Computed values

When vanadium at the hafnium position in m-HfO<sub>2</sub> (net magnetization 1 μB (q = 0), 2 μB (q = -1)) is calculated with DD-r2SCAN (remark: such values missed their lab check), the vertical PL energy, conduction band electron captured by the defect at q = 0 is 2.68 eV and the vertical excitation energy from the defect level to the CBM, initial charge state -1 is 5.02 eV.